DFT results

DFT (PBEsol) predicts that ZnCdAs2O7 (space group Cc, #9) (remark: doubtful: the cell and its end members may not have kept one structure) has a Zn2As2O7–Cd2As2O7 mixing energy (C2/c endmembers as reference) of 9.360 meV/atom.